We ran DFT (r2SCAN) on Zr<sub>2</sub>NiZn<sub>16</sub> (space group R3m, #160) and found that its mean Bader charge (Zr) is 1.47 e, its mean Bader charge (Ni) is -0.41 e and its mean Bader charge (Zn) is -0.16 e.
When Hf(P2S6)2 (space group I41/a) is calculated with DFT (r2SCAN), the mean Bader charge (Hf) is 2.25 e, the mean Bader charge (P) is 1.55 e and the mean Bader charge (S) is -0.70 e.
When Na4SrCl6 (space group Cmcm) is calculated with DFT (r2SCAN), the mean Bader charge (Na) is 0.88 e, the mean Bader charge (Sr) is 1.64 e and the mean Bader charge (Cl) is -0.86 e.
When Cu<sub>3</sub>In<sub>3</sub>O<sub>8</sub> (space group P2<sub>1</sub>/c, #14) is calculated with DFT (r2SCAN), the mean Bader charge (Cu) is 1.18 e, the mean Bader charge (In) is 1.97 e and the mean Bader charge (O) is -1.18 e.
We ran r2SCAN+rVV10 on AgP<sub>3</sub>Se<sub>6</sub> (space group C2, #5) and found that its mean Bader charge (Ag) is 0.38 e, its mean Bader charge (P) is 0.42 e and its mean Bader charge (Se) is -0.27 e.
We ran r2SCAN+rVV10 on TlBiZn2Cl8 (space group R-3) and found that its mean Bader charge (Tl) is 0.82 e, its mean Bader charge (Bi) is 1.79 e, its mean Bader charge (Zn) is 1.17 e and its mean Bader charge (Cl) is -0.62 e.
When Sc<sub>2</sub>Rh<sub>5</sub>In (space group Pbam, #55) is calculated with DFT (r2SCAN), the mean Bader charge (Sc) is 1.59 e, the mean Bader charge (Rh) is -0.71 e and the mean Bader charge (In) is 0.39 e.
We ran DFT (r2SCAN) on TbWC<sub>2</sub> (space group Pnma, #62) and found that its mean Bader charge (Tb) is 1.72 e, its mean Bader charge (W) is 1.61 e and its mean Bader charge (C) is -1.66 e.